Computed values

compound	space group	system	theory	result	measured
LiNbBr3	P63/mmc	-	revPBE	mean atomic volume 34.5 Å³/atom	-
WMoO4	Cmmm	+1.5% axial strain in the [010] direction	PBEsol	N(EF) 0.288 states/eV per atom	-
PbGe3	P6_3mc	-	PBE	E_form 0.19 eV per atom	-
RuCoPdNi	Pmmm	-	PBEsol	density of electronic states g(E) within roughly 0.2 eV on either side of the Fermi level 1.403 states/eV per atom; spin polarisation of the electronic states near the Fermi level -15.17 %; maximum local spin moment 1.849 μB	-
ZrSiGe2	P3m1	-	PBE	E_form -0.07 eV per atom	-
Ge2Bi2S5	Cm	-	r2SCAN	electron effective mass m* 0.34 m₀	-
TaN	P6_3/mmc	-1.5% biaxial strain parallel to (0001)	r2SCAN	calculated E_gap 0.00 eV	unstrained TaN (ε, hexagonal B35): band gap = 0 eV (a metal, no gap)
PbCaSn2O6	I-42m	-	SCAN	calculated minimum direct energy gap 2.744 eV	-